## TmMg(110)/Bi₂Se₃(0001)
r2SCAN+rVV10 with HSE06 band edges results
remark: this method failed a lab check: a barrier's change between two metals on one substrate; 4f levels left out
φBp: 0.96 eV